Calculated properties

We ran PBEsol at r2SCAN's lattice on F on O's site next to interstitial H in ZrSiO4 in I41/amd (charge 0, C1 symmetry) and found that its bond length r(H–Si) in the defect centre is 1.483 angstrom and its bond length r(F–H) in the defect centre is 2.050 angstrom.